formula	symmetry	case	method	remark	result
MoTeSe	R3m	-	r2SCAN+rVV10 and r2SCAN	signs depend on the cell's orientation	piezoelectric matrix element d15 (strain-charge form) -3.4 pC/N; piezoelectric matrix element d22 (strain-charge form) -5.2 pC/N; piezoelectric matrix element d31 (strain-charge form) 0.2 pC/N; piezoelectric matrix element d33 (strain-charge form) -5.6 pC/N
AgCN4H4	P-1	-	r2SCAN+rVV10 and r2SCAN	-	vibrational frequency with the highest IR intensity 2088 cm⁻¹; intensity of the strongest IR band 3005 km/mol; total infrared absorption intensity 4532 km/mol; highest polar LO phonon frequency 3472 cm⁻¹
SrPtSi3	I4mm	-	r2SCAN	-	electron–phonon coupling constant λ 0.51; percentage of the electron-phonon coupling constant λ from the three lowest branches 21 %; Tc 1.7 K; anisotropic Tc 1.8 K; critical temperature Tc estimated with McMillan's equation 2.0 K; Allen-Dynes superconducting critical temperature 2.0 K
VRhSn	F-43m	-	r2SCAN	signs depend on the cell's orientation	piezoelectric matrix element d14 (strain-charge form) -32.8 pC/N
mcbirneyite (copper(II) orthovanadate)	-	-	r2SCAN	without LO-TO splitting	highest-frequency Γ mode without LO–TO splitting 900 cm⁻¹
SrMn2(P2O7)2	P-1	at 300 K	r2SCAN+U	-	phonon thermal conductivity (κph) 2.7 W/(m·K); κ_lat without phonon-isotope scattering 2.7 W/(m·K); phonon thermal conductivity for a grain size of 100 nm 2.3 W/(m·K); phononic thermal diffusivity 1.2 mm²/s; CV per unit volume 2.19 MJ/(m³ K); heat-capacity-weighted phonon–phonon linewidth in per cent of frequency 2.3
Y5Al3C4	P4/mbm	-	r2SCAN	without LO-TO splitting	highest-frequency Γ mode without LO–TO splitting 579 cm⁻¹
Ta3B4	Immm	-	r2SCAN	-	highest lattice vibrational frequency 787 cm⁻¹; DOS-weighted average phonon frequency ωav 416 cm⁻¹; first-moment Debye temperature 797 K; maximum phonon gap 240 cm⁻¹; ZPE 77.3 meV/atom; gravimetric heat capacity at constant volume (298 K) 0.209 kJ/(kg K)